Computed values

Q: What does revPBE give for zinc monoselenide (F-43m, no. 216) (fixed ZnS cell)?
A: The hole mass (harmonic mean over directions) is 0.266 m_e.
Measurements on unstrained ZnSe (phase not stated) find a hole mass of 0.6 m_e (300 K, zincblende and wurtzite not distinguished).